| crystal | system | functional | remark | overall reaction energy per atom removed [eV] |
|---|---|---|---|---|
| ZnF2(110) | reaction Zn* + 2 F* + DME(g) → Zn vacancy + ZnF2(DME)(g) (DME = 1,2-dimethoxyethane) at a top Zn atom (originally bonded to 5 F), 1.65 nm^2 surface supercell | HSE06-D3(BJ)//r2SCAN+rVV10 | not checked against measurements | 2.56 |